compound	system	method	remark	harmonic normal-mode frequency [1/cm]
α-cristobalite SiO2(101) with 4.9 single silanols per nm²	band of the bend of OH bonded to Si (mixed with the Si-O stretch of OH bonded to Si; motion of the slab's own bonds; one mode per cell) at the reacting site before the step O-H* + RuCp2 → O-Ru(C5H5)* + CpH, 1.6 nm² cell	DFT (PBEsol)	such values missed their lab check in r2SCAN+rVV10	991